HBr adsorbed on bare Pt(111) (coverage 0.94 per nm², reacted: split into Br (on Pt) and H (on Pt), 1 Br-H bond opened) was studied in vdW-DF2, where its length of the shortest adsorbate-to-surface H-Pt bond equals 1.56 Å.